Formula & Space group & System & Method & Remark & Result \\
\hline
Al$_{2}$O$_{3}$ film on the GaN(0001) substrate & - & O vacancy (charge 0; 3.6 Å into the amorphous Al2O3 from the interface at the Ga face (0001) of GaN; nearest its centre are Al at 1.7 Å, Al at 1.7 Å and O at 2.2 Å) in a stack & PBEsol on HSE06 geometries & atoms' shifts narrowly missed their lab check; one small model of the interface; the glass has partly ordered & initial-state Al 2p core-level shift (CLS) in binding energy due to the defect for a single atom at 1.7 Å from its centre (lower in value of 2 inequivalent sites there) -0.16 eV; initial-state Al 2p BE shift due to the defect for the atom with the higher of 2 distinct values 1.7 Å from its center 0.15 eV; initial-state contribution to the defect-induced O 1s binding-energy shift of an atom 2.2 Å from the defect's center 0.33 eV; initial-state contribution to the defect-induced Al 2p binding-energy shift of an atom 2.2 Å from the defect's center 0.08 eV; defect-induced initial-state O 1s binding-energy shift averaged over 2 atoms 2.6 Å from the defect center 0.06 eV; initial-state contribution to the defect-induced O 1s binding-energy shift of an atom 2.7 Å from the defect's center 0.27 eV \\
a-SiO$_{2}$ with a surface OH coverage of 4.1 per nm² & - & reaction [C4H9O3P]H* + MoO2Cl2 → [C4H9O3P]MoO2Cl* + HCl at a full inhibitor layer of butylphosphonic acid (bound by BuPO3H2 + OH* → PC4H10O3* + H2O; 3.4 per nm²), less one molecule per cell,, in-plane cell area 1.45 nm² & r²SCAN+rVV10 & not checked against measurements; a chelated product may be lower; one patch of a glass that a learned potential made; the slab has a lower form & reaction energy with the products still adsorbed, referenced to the separated reactants -0.69 eV; reaction energy from the separated reactants to the separated products -0.18 eV \\
CO$_{2}$ adsorbed on CO-precovered Ru(0001) with 9.8 CO per nm² & - & slab cell with a surface area of 1.02 nm² & rev-vdW-DF2 & - & net Bader charge of the adsorbate 0.00 e; work-function difference between the surface with and without the adsorbate -0.13 eV; highest harmonic vibrational frequency of the adsorbate 2369 cm⁻¹ \\
Pt & Fm-3m & F trapped at a vacancy, vacancies in equilibrium, under 1 bar each of HF and H2, if no compound forms & r2SCAN meta-GGA & not checked against measurements; run without spin, though r2SCAN would give the crystal moments & log₁₀ c$_{eq}$ (dissolved F atoms per host atom, T = 100 °C) -44.4; log₁₀ c$_{eq}$ (dissolved F atoms per host atom, T = 400 °C) -26.2; log₁₀ c$_{eq}$ (dissolved F atoms per host atom, T = 800 °C) -17.6 \\
gaseous WH2F3 & - & name: trifluorodihydridotungsten & binary-encounter-Bethe (BEB) theory on Hartree-Fock orbitals with an ωB97M-V threshold & not checked against measurements; Hartree-Fock's electronic state may differ from DFT's & total ionization cross section at an incident electron energy of 70 eV 7.12 Å²; total ionization cross section at an incident electron energy of 100 eV 7.51 Å²; total ionization cross section at an incident electron energy of 200 eV 6.74 Å²; total ionization cross section at an incident electron energy of 500 eV 4.39 Å²; total ionization cross section at an incident electron energy of 1000 eV 2.78 Å² \\
(NH$_{2}$ + H)/AlN(10$\bar{1}$0) (one Al-NH$_{2}$ bond per top Al, one N-H bond per top N) & - & C atom (in C2H7AlN; bonded to 2 H, C and Al) of the adsorbed product of the step N-AlEt2* + NH3 → N-AlEt(NH2)* + C2H6 (earlier: AlEt3 monomer binds at N-H and loses Et as C2H6), surface concentration Γ = 1.08 nm⁻² & HSE06 ΔSCF on r²SCAN+rVV10 geometries & its lab check passed, but had no case like this; the product may have lower forms & C 1s BE (vs. E$_{vac}$ of the adsorbate-free surface, one-point calibration to experiment) 287.90 eV \\
gas-phase ion-pair formation e⁻ + GaCl2(OSiMe3) → GaCl2⁻ + OSiMe3⁺ (rearranged) + e⁻ & - & - & r²SCAN-D4//ωB97X-D3(BJ) & not checked against measurements & thermodynamic energy threshold E$_{thr}$ at 0 K 7.41 eV \\
H-capped silicon (100)-(2×1) surface, one H on each atom of the dimers & - & reaction Si-H* + Mo(C6H6)2 → Si-Mo(C6H6)(C6H6·H)*, lateral cell area 1.18 nm², under 10 Pa of gas & transition-state theory on r²SCAN+rVV10 & this method missed its lab check on sticking probabilities; a lower path may exist; with estimated vibrations & log10(A / s⁻¹) for the reaction from the adsorbed state at 250 °C 13.3; log10[k(250 °C)/s⁻¹] for the adsorbed precursor state reacting -7.2 \\